Simulation summary

Q: What does PBEsol give for ordered Ba0.5Sr0.5HfO3 (#123) (-1.2% uniaxial strain along [001]) (remark: doubtful)?
A: The hole mass (harmonic mean over directions) is 1.178 m_e.

Q: What does PBE+D3(BJ) give for Na2CO3 (#194) (remark: doubtful)?
A: The hole mass (harmonic mean over directions) is 2.056 m_e.

Task: estimate the PBE result for Y2O2Se (#164) (+2% uniaxial strain along [0001]).
Answer: hole mass (harmonic mean over directions) 0.620 m_e, energy relative to the unstrained cell 3.193 meV/atom and uniaxial stress, positive in tension 3.006 GPa

Task: estimate the PBEsol+D3(BJ) result for ordered Ba0.5Sr0.5O (#166) (-4.5% biaxial strain in the (0001) plane, other dimensions held).
Answer: hole mass (harmonic mean over directions) 1.139 m_e, energy relative to the unstrained cell 51.85 meV/atom and mean in-plane stress, positive in tension -11.15 GPa

Task: estimate the PBEsol result for La2ScAlO6 (P4/mmm) (at 6 GPa) (remark: doubtful).
Answer: hole mass (harmonic mean over directions) 0.905 m_e

Task: estimate the PBE result for AgAl5S8 (#216) (at 9 GPa).
Answer: hole mass (harmonic mean over directions) 0.919 m_e

Q: What does PBEsol give for SrAl2SnO6 (#155) (remark: doubtful)?
A: The hole mass (harmonic mean over directions) is 2.238 m_e.

Task: estimate the PW91 result for BaPbZr2O6 (Pmm2) (+1% biaxial strain in the (001) plane) (remark: doubtful).
Answer: hole mass (harmonic mean over directions) 1.605 m_e